First-principles data

DFT (PBEsol) predicts that ZnBiO2I [I4mm] has a formation energy of -1.1 eV/atom.
revTPSS gives TiRuRhMg [F-43m] (in the TiRuRhIn lattice) a density of states within about 0.2 eV of the Fermi level of 0.654 states/eV per atom and a mean Fermi velocity of 4.637 10⁵ m/s.